First-principles data

Calculations on NbSe8TaY2 (space group C2) with DFT (LDA) (remark: doubtful: it includes the strain energy of another functional's geometry) yield a ΔEf of -1.1 eV/atom.
Calculations on the (1 0 1) surface of TiW2 (space group I4/mmm) (11.9 Å thin film) with rev-vdW-DF2 (remark: doubtful: it includes the strain energy of another functional's geometry) yield a specific surface energy of 3.3 J m⁻².
Calculations on the (110) surface of GaTaO4 (space group C2/m) (7.2 Å film) with DFT-r2SCAN yield a specific surface energy of 0.9 J m⁻².
With DFT-r2SCAN, we obtain for the (1 1 0) surface of GaMgSc (space group F-43m) (9.0 Å thin film) an EA of 3.7 eV.
Calculations on a (110) surface slab of Al2NbRh (thickness ≈ 8 Å, indices referred to the ordered cell, Ru substituted for the outermost Al) with DFT-r2SCAN yield a workfunction of 4.7 eV.
With EAM (force field), we obtain for Ag3AuCu4Pt6 (space group P1) a bulk modulus K of 198 GPa.
With r2SCAN+rVV10, we obtain for a two-dimensional crystal of Bi2SSe2 (space group R3m) (3 ML) (remark: doubtful) a VBM depth below vacuum of 6.4 eV.
With sX-LDA, we obtain for P substituting for In in wolframite-type InVO4 (space group P2/c) (1 in 4) (remark: doubtful) a calculated maximum gap around the Fermi energy of 2.564 eV.
Calculations on AsSbSnZn (space group Cc) with DFT-PBEsol yield a bulk modulus K of 54 GPa.
With rVV10, we obtain for a neutral missing Cl atom (1-fold site) in BrCl3Ta (space group Immm) (30-atom supercell, referenced to the pure elements) a formation energy of 3.0 eV.
Calculations on Ba5Ge2Sn (space group Fmmm) with DFT-r2SCAN yield an a-axis lattice constant of 12.35 Å, a length of lattice vector b of 12.35 Å and a unit-cell parameter c of 16.88 Å.
Calculations on the (1 0 0) surface of Li2O3Zr (space group Cmmm) (4.2 Å thin film) with DFT-HSE06 yield a specific surface energy of 0.7 J m⁻².
Calculations on a neutral missing S atom (site 2 of 3) in AlCrLa3S7 (space group P63) (cell size N_atoms = 24) with r2SCANh (remark: doubtful) yield a calculated maximum gap around the Fermi energy of 0.789 eV.
Calculations on neutral antisite Sn on the Au sublattice in AuSn3 (space group C2) (cell size N_atoms = 32) with HISS yield a near-Fermi-level density of states (DOS, window half-width ≈ 0.4 eV) of 0.378 states/eV per atom.
Calculations on neutral antisite Pd on the Bi sublattice in BiMg2Pd (space group P4/mmm) (cell size N_atoms = 32) with optB88-vdW yield a near-Fermi-level density of states (DOS, window half-width ≈ 0.4 eV) of 0.349 states/eV per atom.
With ωB97X, we obtain for BiO2SbSr2Te3 (space group Cm) (remark: doubtful: it includes the strain energy of another functional's geometry) an enthalpy of mixing ΔH_mix from the C2/m end members Sr2Bi2O2Te3 and Sr2Sb2O2Te3 of -8.308 meV/atom.